crystal  space group  system  theory  remark  result
zinc-blende InP  F-43m  P on In's site next to P on In's site, charge -1, spin 1/2, about C1 symmetry, nucleus: In with 4 P at 2.56 to 2.57 Å, 4.45 Å from the atom with the most spin  r2SCAN on HSE06 geometries  this charge is never the stable one; the isotropic part lacks core polarization; in a test radical the isotropic part was over 25% off the all-electron value  isotropic hyperfine coupling constant a_iso for ¹¹⁵In 97.5 MHz; anisotropic ¹¹⁵In hyperfine interaction constant b (A∥ = a + 2b) 8.18 MHz
bare Ta(110) surface  -  surface Ta atom (bonded to 10 Ta, and to Cl and Al of the adsorbate; level with the adsorbate-free surface's top heavy atom) beside reacted AlMe2Cl (split into C2H5Al (on Ta), H (on Ta) and Cl (on Ta)), surface coverage 0.81 nm⁻²  r2SCAN ΔSCF on r2SCAN+rVV10 geometries  its lab check passed, but had no case like this; other products may be lower  E_B(Ta 4f7/2) (E_F = 0, calibrated to one experimental line) 21.99 eV; Ta 4f7/2 chemical shift referenced to the substrate's own Ta 4f7/2 line 0.42 eV; Ta 4f7/2 core-level shift excluding final-state screening, relative to the same line of the substrate 0.51 eV; screening component of the substrate-referenced tantalum 4f7/2 binding-energy shift -0.09 eV
a-In–Ga–Zn–O with cation ratio In:Ga:Zn = 2:1:3  -  O atom (bonded to 1 In, 1 Ga and 2 Zn; 2.87 Å from the defect) at interstitial H (charge -1; as a hydroxyl; nearest metals Zn at 2.4 Å, Ga at 2.4 Å, In at 2.6 Å, In at 2.8 Å and Zn at 3.0 Å)  r2SCAN  not checked against measurements; a learned potential made the glass; metals trap two of the electrons, and in HSE06 such forms are almost never as stable as charge +1; without the cell's charged background, about 0.2 eV higher per unit of positive charge; with the core hole its sign may differ  O 1s XPS binding energy shift (initial-state approximation) referenced to the mean of all O sites in the defect-free film 0.34 eV; ΔE_B(O 1s, initial state) with respect to the same site in the defect-free cell 0.10 eV
CH3CH2OH(a) → CH2CH2OH(a) + H(a) on Ru(0001) precovered with 1.3 2,3-dimethylbutadiene/nm²  -  1.59 nm² cell, dmbd: 2,3-dimethylbutadiene  harmonic transition-state theory on optB88-vdW//rev-vdW-DF2  the same calculation in rev-vdW-DF2 missed its lab check on clean surfaces' barriers; any barrier to entering the layer is left out  log10 of the reactive sticking coefficient at 300 °C, neglecting site blocking by the layer -3.3
reaction dmap* → CH3CHCH2N(CH3)CH3* + O* on Ni/Si-terminated NiSi(010) (axes b < a < c)  -  dmap: 1-dimethylamino-2-propoxide  optB88-vdW//rev-vdW-DF2  the same calculation in rev-vdW-DF2 missed its lab check  transition-state energy relative to the adsorbed reactant 1.31 eV
In–O bond cleavage in InF2(H2O)-OIn(OH)2(H2O) (a cluster model of In2O3) by H2O2 in aqueous solution with the reagent's O–O bond left intact  -  3 extra explicit H2O, [etchant] = 1 M, incoming ligand coordinates to the metal first  r2SCAN-D4/SMD//B3LYP-D4  this method missed its lab check; a structure keeps a stray imaginary mode; includes the metal's uptake of water; the metal may hold too few waters; forms with a further bridge, which can be much lower, were left out  ΔG(separated reactants → In-O cleavage TS3) at 25 °C -43.8 kJ/mol
a-In–Ga–Zn–O with cation ratio In:Ga:Zn = 4:2:3  -  O atom (neighbours Ga at 1.97 Å (which has 6 O), In at 2.09 Å (4 O), In at 2.09 Å (5 O); 3.55 Å from the defect) at an O vacancy holding one H (charge -1; as H on metal; the missing O was bonded to 1 In, 1 Ga and 2 Zn; nearest metals Ga at 1.7 Å, Zn at 1.9 Å, Zn at 1.9 Å, In at 2.6 Å and Ga at 3.2 Å)  r2SCAN  not checked against measurements; a learned potential made the glass; metals trap two of the electrons, and in HSE06 such forms are almost never as stable as charge +1; without the cell's charged background, about 0.2 eV higher per unit of positive charge; with the core hole its sign may differ  O 1s XPS binding energy shift (initial-state approximation) referenced to the mean of all O sites in the defect-free film -0.31 eV; ΔE_B(O 1s, initial state) with respect to the same site in the defect-free cell -0.33 eV
(0001)-oriented beta-Si3N4 with surface concentrations of 6.0 NH2/nm2 and 6.0 NH/nm2  -  reaction N-GaMe2* + N2H4 → N-GaMe(NHNH2)* + CH4 (co-reactant's ligand exchange; following N-H* + GaMe3 → N-GaMe2* + CH4; the grafted Ga is bonded to one N and one NH2 of the surface), slab area 1.50 nm² per cell  HSE06-D3(BJ)//r2SCAN+rVV10  not checked against measurements  E_ads before reaction (negative = bound) -0.55 eV; energy of reaction ΔE_r (reactants and products both separated) -0.61 eV; ΔE from infinitely separated reactants to infinitely separated products for the best of the sites tested -1.03 eV; energy of reaction with all products still adsorbed, relative to the isolated reactants -0.80 eV; volatile by-product desorption energy 0.19 eV
fluorinated wurtzite ZnO(10-10) with 11.9 F per nm²  -  surface Zn atom (bonded to 2 F and O, and to Cl of the adsorbate; 1.3 Å below the adsorbate-free surface's top heavy atom) beside reacted BCl3 (split into BCl2 (on O) and Cl (on Zn)), surface coverage 0.75 nm⁻²  HSE06 ΔSCF on r2SCAN+rVV10 geometries  its lab check passed, but had no case like this; the surface is metastable, as it has a lower form; its calibration, in a metal, may not carry over; other products may be lower  Zn 2p3/2 binding energy (referenced to the vacuum level of the adsorbate-free surface, calibrated to one measured line) 1028.83 eV
monoclinic ZrO2  P21/c  Ti–O complex (Ti_Zr–O_i), charge +1, spin 1/2, about C1 symmetry, nucleus: O with 1 O at 1.35 Å, 1 Ti at 2.11 Å and 2 Zr at 2.37 to 2.42 Å, 1.35 Å from the atom with the most spin  PBEsol on HSE06 geometries  -  isotropic part of the ¹⁷O hyperfine tensor -12.2 MHz; A_dip(¹⁷O) (A∥ = A_iso + 2A_dip) -40.7 MHz; nuclear quadrupole coupling constant of ¹⁷O -13.7 MHz; local spin population from Voronoi analysis 0.229 electrons
Ta2C  P-3m1  Ta-site Ti (TiTa)  r2SCAN  -  Ti site moment, m(Ti) 0 μB; relaxation volume ΔV_rel -1.4 Å^3; d_min(Ti-C) 2.17 Å
interstitial O near the a-HfO2/a-InGaZnO4 interface  -  3.8 Å into a-HfO2 from interface 1, q = +2: 3 Hf neighbours, q = -2: 1 Ga + 2 Hf + 1 In neighbours  r2SCAN  one site in one model; one charge is only metastable; the defect moves or rebonds away from this site; the same calculation in HSE06 missed its lab check  0/-1 trap level above the valence band edge of amorphous InGaZnO4 1.89 eV
dissociation of MoBr4* into MoBr3* and Br* on the Si-terminated (112) surface of tetragonal MoSi2 precovered with 6.5 Br atoms/nm²  -  cell cross-section 1.24 nm^2  harmonic transition-state theory on RPBE//rev-vdW-DF2  the layer has a lower arrangement that the search missed; the saddle has no imaginary mode on a rigid slab; the surface itself rearranges; the layer rearranges into a higher form than its reference, and a lower one may exist; getting through the layer probably has a higher barrier; may be too fast, as any rise to the separated fragments isn't counted  log10 of the reactive sticking coefficient at 300 °C, neglecting site blocking by the layer -45.4
hexagonal GaN  -  Fe–vacancy complex (FeGa–VGa), minimum-energy configuration at every charge state  HSE06  the spin is unsure; not checked against measurements  ΔE^f (q = 0, hydrostatic, ΔV/V_0 = -1.5%) 57 meV; ΔE^f (q = 0, hydrostatic, ΔV/V_0 = +1.5%) -76 meV; formation energy at +2% (001) biaxial strain relative to the unstrained crystal, q = 0 -232 meV; formation enthalpy change of the defect in charge state 0 with uniaxial loading along [100] to -1% strain, preferred orientation 16 meV; formation enthalpy change of the defect in charge state 0 with uniaxial loading along [100] to +1% strain, preferred orientation -37 meV
amorphous In-Zn oxide (In:Zn = 1:1)  -  O atom (bonded to 2 In and 2 Zn at 1.96 to 2.33 Å), defect-free, quenched sample 7  LAK on r2SCAN geometries  such values missed their lab check; a learned potential made the glass  nuclear quadrupole coupling constant C_Q of ¹⁷O 1.12 MHz
theta-Al2O3  C2/m  Ga on Al's site next to interstitial H, charge 0, spin 1/2, on the Al site with 4 O at a mean 1.77 Å, about C1 symmetry, nucleus: Ga with 4 O at 1.83 to 1.89 Å and 1 H at 1.97 Å, part of the defect, 1.97 Å from the atom with the most spin  PBEsol on HSE06 geometries  this charge is never the stable one  ⁶⁹Ga quadrupole coupling constant 14.0 MHz; local spin population from Voronoi analysis 0.035 electrons
amorphous indium gallium oxide with an atomic In:Ga ratio of 1:5  -  Ga atom (bonded to 5 O; 2.76 Å from the defect) at interstitial H (charge -1; as a hydroxyl; nearest metals Ga at 2.6 Å, Ga at 2.6 Å, Ga at 2.7 Å, Ga at 2.8 Å and Ga at 3.0 Å)  r2SCAN  not checked against measurements; a learned potential made the glass; metals trap two of the electrons, and in HSE06 such forms are almost never as stable as charge +1; includes a lasting rearrangement of the glass; without the cell's charged background, about 0.2 eV higher per unit of positive charge; with the core hole its sign may differ  Ga 1s XPS binding energy shift (initial-state approximation) referenced to the mean of all Ga sites in the defect-free film 0.35 eV; ΔE_B(Ga 1s, initial state) with respect to the same site in the defect-free cell 0.35 eV
4H-SiC  P63mc  Ge on Si's site next to O on C's site, 4H polytype, charge +1, spin 1/2, on the hexagonal site of C and the quasi-cubic site of Si, about Cs symmetry, nucleus: Si with 4 C at 1.86 to 1.89 Å, 2.96 Å from the atom with the most spin  HSE06  the isotropic part lacks core polarization  smallest-magnitude principal value of the ²⁹Si hyperfine tensor -15.3 MHz; ²⁹Si A-tensor principal component of second-largest magnitude -16.3 MHz; largest-magnitude principal component of A(²⁹Si) -21.0 MHz
wurtzite AlN  P63mc  Y on Al's site next to interstitial N, charge +3, atom: Y with 6 N at 2.14 to 3.05 Å, part of the defect  HSE06 ΔSCF on r2SCAN geometries  such values missed their lab check, which had only other elements; an unsure alignment  ΔE_B(Y 3d) relative to Y_Al (q = 0) 1.98 eV
a-In–Ga–Zn–O with cation ratio In:Ga:Zn = 2:1:1  -  In atom (bonded to 6 O; 3.58 Å from the defect) at an O vacancy with one H 2.3 Å away (charge -1; as H on metal; the missing O was bonded to 1 In, 1 Ga and 1 Zn; the metals nearest to the vacant site are Ga at 1.6 Å, In at 1.8 Å, Zn at 2.6 Å, Zn at 2.9 Å and Ga at 3.4 Å)  HSE06 on r2SCAN geometries  such values missed their lab check, which had only other elements; a learned potential made the glass; metals trap two of the electrons, and in HSE06 such forms are almost never as stable as charge +1  ¹¹⁵In C_Q -140 MHz
a-In–Ga–Zn–O with cation ratio In:Ga:Zn = 1:1:2  -  Zn atom (neighbours O at 1.95, 2.00 and 2.00 Å; H at 1.68 Å; nearest metal In at 3.03 Å; 1.68 Å from the defect) at an O vacancy holding two H (charge 0; as two H on metals; the missing O was bonded to 2 In and 2 Zn; nearest metals Zn at 1.8 Å, In at 2.2 Å, In at 2.4 Å, Zn at 2.6 Å and Ga at 3.3 Å)  HSE06 ΔSCF on r2SCAN geometries  not checked against measurements; a learned potential made the glass  Zn 2p chemical shift in binding energy, referenced to the average of all Zn sites in the defect-free film 0.25 eV
α-cristobalite SiO2(101) with 4.9 single silanols per nm²  -  W atom (bonded to 2 O and 2 Cl, and to O of the surface) of intact adsorbed WO2Cl2, coverage 0.61 per nm²  HSE06 ΔSCF on r2SCAN+rVV10 geometries  not checked against measurements; less sure for a transition metal in a compound  W 4f7/2 BE shift relative to gas-phase WO2Cl2 (W bonded to 2 O and 2 Cl) -0.65 eV
the reaction HCHO* → HCO* + H* on Mo(110) precovered with 6.2 I per nm²  -  1.12 nm² cell  optB88-vdW//rev-vdW-DF2  not checked against measurements  reaction energy at infinite separation of the adsorbed species -0.49 eV
bare Si0.5Ge0.5(100), with buckled dimers (p(2×2))  -  O atom (bonded to 2 Si of the surface; one of 3 alike) of reacted O3 (split into 3 × O (on Si)), coverage 0.82 per nm²  PBEsol ΔSCF on r2SCAN+rVV10 geometries  not checked against measurements; one random arrangement of the alloy; other products may be lower  BE(O 1s) − BE(O 1s, O bonded to O in O3 gas) -5.72 eV
bare bixbyite In2O3(111)  -  C atom (bonded to 3 H and C) of intact adsorbed acetic acid, coverage 0.56 per nm²  r2SCAN on r2SCAN+rVV10 geometries  at best metastable, as a reacted form is lower  Bader atomic charge q(C) in the electronic ground state 0.04 e; q_Bader(C) with the core hole (hole charge included) -1.09 e; number of electrons gained by the adsorbate on core-hole formation from Bader analysis, which overestimates the charge transfer 0.21
diamond cubic Si  Fd-3m  Zn–Cr complex (Zn_Si–Cr_i), charge +1, spin 3/2, about C3v symmetry, nucleus: Cr with 1 Zn at 2.45 Å and 9 Si at 2.57 to 2.87 Å, part of the defect and with the most spin  HSE06  may be spin-contaminated  local spin population from Voronoi analysis 3.610 electrons; integrated s spin density inside the atomic PAW sphere 0.039 electrons; N_p↑ − N_p↓ in the atom's PAW sphere 0.035 electrons; d-projected spin magnetization within the atom's PAW sphere 3.378 electrons
interstitial H near the Al2O3–InP(001) interface (In-terminated InP)  -  0.7 Å into the amorphous Al2O3 from interface 2, the lower cation-terminated (001) face of InP against Al2O3, bonded to 1 O at charge +1, bonded to 1 In at charge -1, Fermi level at the VBM of InP, against H2 molecules  HSE06  one site in one model; includes a wider rearrangement of the stack; its depth differs with its charge; not checked against measurements  formation energy for a defect charge of +1 -1.65 eV
gaseous BH2(OSiMe3)  -  name: (trimethylsiloxy)borane  binary-encounter-Bethe (BEB) theory on Hartree-Fock orbitals with an ωB97M-V threshold  this method missed its lab check  σ_max (total electron-impact ionization) 15.2 Å²
clean (101)-oriented anatase-type TiO2 surface  -  Al atom (bonded to 3 C, and to O of the surface) of intact adsorbed AlMe3, surface coverage 0.86 nm⁻²  r2SCAN on r2SCAN+rVV10 geometries  -  Bader atomic charge q(Al) in the electronic ground state 2.33 e; q_Bader(Al) with the core hole (hole charge included) 2.46 e; number of electrons gained by the adsorbate on core-hole formation from Bader analysis, which overestimates the charge transfer 0.23
B1 MgO  -  v_O-mediated S_O diffusion, path: the lowest for long-range travel, charge 0  r2SCAN  a rival form or path lies close; not checked against measurements  ΔV_m (> 0 if the migration barrier rises under compression) 8.3 Å^3; lowest slope of migration energy vs. tensile biaxial strain in the (001) plane among hop orientations -202 meV/%; dE_m/dε for in-plane biaxial strain, (001) plane (ε > 0 in tension, max. over orientations) -78 meV/%; min. dE_m/dε over orientations (uniaxial stress ∥ [110], tensile ε > 0) -212 meV/%; maximum strain derivative of the migration barrier over orientations, uniaxial stress along [110] (tensile strain positive) 20 meV/%
Ge4Se3S  P-1  Ge-site In (InGe), ordered alloy, host site 2i (neighbors: 1 × S, 2 × Se, ⟨d⟩ = 2.53 Å)  DD-RSH-CAM  a charge may not be stable; this method missed its lab check on levels  300 K emission peak width (FWHM) for capture of a CBM electron by the 0 charge state 0.26 eV
amorphous In-Ga-Zn oxide (In:Ga:Zn = 5:1:6)  -  O atom (bonded to 1 In and 3 Zn; 2.94 Å from the defect) at an O vacancy with one H 3.7 Å away (charge -1; as H on metal; the missing O was bonded to 2 In and 2 Zn; the metals nearest to the vacant site are Zn at 1.8 Å, In at 2.0 Å, Zn at 2.3 Å, In at 2.7 Å and In at 3.4 Å)  LAK on r2SCAN geometries  such values missed their lab check; a learned potential made the glass; it may ionize in a larger cell; metals trap two of the electrons, and in HSE06 such forms are almost never as stable as charge +1  nuclear quadrupole coupling constant C_Q of ¹⁷O -1.91 MHz